r²SCAN run on Eu6Mg7H26 (C2/m) finished: depth of the other spin channel's band edge below the valence band maximum = 2.64 eV, fully spin-polarised energy range at the bottom of the conduction band = 0.49 eV